Simulation summary

Compound & Case & Functional & Cell spin magnetic moment [μ_B] & Maximum site-projected spin moment [μ_B] \\
\hline
β-Si₃N₄ & neutral V_Si defect, supercell size: 28 atoms & LAK & 4 & 0.742 \\